Compound	Symmetry	System	Method	Remark	Result
cubic diamond (C)	-	Cl_C center, charge 0, spin 3/2, about C2v symmetry, nucleus: C with 4 C at 1.52 to 1.55 Å, 2.3 Å from the atom with the most spin, mean of 2 alike	PBEsol on HSE06 geometries	the ground state is unsure	¹³C Fermi contact term a 9.04 MHz; b(¹³C) (where A∥ = a + 2b) 0.72 MHz; net unpaired spin inside the atomic Voronoi polyhedron 0.022 electrons
4H-SiC	P6₃mc, no. 186	Nᵢ-Nᵢ, 4H polytype, charge -1, spin 1/2, about C1 symmetry, nucleus: C with 2 N at 1.38 to 1.40 Å and 2 Si at 1.84 to 1.86 Å, 1.38 Å from the atom with the most spin	HSE06	this charge is never the stable one	¹³C Fermi contact term a -15.3 MHz; b(¹³C) (where A∥ = a + 2b) 8.96 MHz; net unpaired spin inside the atomic Voronoi polyhedron 0.071 electrons; s-orbital spin population in the atom's PAW sphere -0.001 electrons; PAW-sphere p spin population of the atom 0.033 electrons